Calculated properties

According to r²SCAN, an O atom (bonded to 1 In, 1 Ga and 1 Zn; 3.10 Å from the defect) at interstitial H (charge -1; as H on metal; nearest metals Ga at 1.6 Å, In at 2.0 Å, Ga at 2.9 Å, Ga at 3.1 Å and Ga at 3.1 Å) in low-density amorphous InGaZnO4 (5.24 g/cm³) (remark: such values missed their lab check; a learned potential made the glass; usually not the lowest form at this charge) has a nuclear quadrupole coupling constant C_Q of ¹⁷O of 5.13 MHz and an electric-field-gradient (EFG) asymmetry η of 0.86.